1. 3C-SiC (F-43m, #216), F_C defect, defect charge of +3: r2SCAN + T-matrix (remark: not checked against measurements; the defect's scattering is probably a little low; a weak resonance can come from the cell's size; rough, as a distortion around the defect is nearly unstable) phonon-scattering resonance frequency f_res 3.7 THz